{"formula": "Ba3Y", "sg": "Cmmm", "xc": "DFT (r2SCAN)", "remark": "without LO-TO splitting", "highest-frequency Γ mode without LO–TO splitting [1/cm]": 100}
{"formula": "Au₂CuAg₂Sn", "sg": "R3m", "xc": "SOGGA", "electronic DOS in a window of about ±0.2 eV centered on the Fermi energy [states/eV per atom]": 0.345}